When Fr2BaAm2O7 (space group I4/mmm) is calculated with HSE06, the calculated minimum direct band gap is 2.76 eV.

We ran HSE06 on Tl2Sc2US6 (space group C2/m) and found that its calculated minimum direct band gap is 2.41 eV.